Simulation summary

With r2SCAN+rVV10, we obtain for the band of the O-H stretch of weakly hydrogen-bonded OH bonded to Si (one mode per cell) at the reacting site after the step O-H* + SiCl4 → O-SiCl3* + HCl on amorphous SiO₂ slab bearing 4.1 OH per square nanometer of surface (supercell cross-section 1.5 nm²) (remark: such values missed their lab check in r2SCAN+rVV10; one small patch, and a learned potential made the glass; the product may have lower forms; rough for a hydrogen-bonded group) an anharmonic wavenumber (Morse estimate) of 3506 cm-1.
Calculations on the band of the O-H stretch of hydrogen-bonded OH bonded to two Al (the lower in wavenumber of 2 such; one mode per cell) at the reacting site after the step O-H* + SiMe3(NMe2) → O-SiMe3* + HNMe2 on hydroxylated α-Al₂O₃(0001) with a bridging OH density of 15.3 nm⁻² (supercell cross-section 1.4 nm²) with r2SCAN+rVV10 (remark: such values missed their lab check in r2SCAN+rVV10; the product may have lower forms; rough for a hydrogen-bonded group) yield an anharmonic wavenumber (Morse estimate) of 3499 cm-1.
Calculations on the band of the O-H stretch of hydrogen-bonded OH bonded to two Hf (one mode per cell) at the reacting site after the step O-H* + SiMe2(NMe2)2 → O-SiMe2(NMe2)* + HNMe2 on hydroxylated monoclinic HfO2(-111), with 2.3 terminal OH and 2.3 bridging OH per nm² (1.3 nm² cell) with r2SCAN+rVV10 (remark: such values missed their lab check in r2SCAN+rVV10; the product may have lower forms; rough for a hydrogen-bonded group) yield an anharmonic wavenumber (Morse estimate) of 3336 cm-1.
Calculations on the band of the antisymmetric N-H stretch of NH2 bonded to Hf and Si (mixed with the N-H stretch of weakly hydrogen-bonded NH bonded to two Si; one mode per cell) at the reacting site after the step N-H* + Hf(NMe2)4 → N-Hf(NMe2)3* + HNMe2 on β-Si3N4(0001) with 6.0 NH2 and 6.0 NH per nm² (1.5 nm² cell) with r2SCAN+rVV10 (remark: such values missed their lab check in r2SCAN+rVV10; the product may have lower forms; rough for a hydrogen-bonded group) yield an anharmonic wavenumber (Morse estimate) of 3369 cm-1.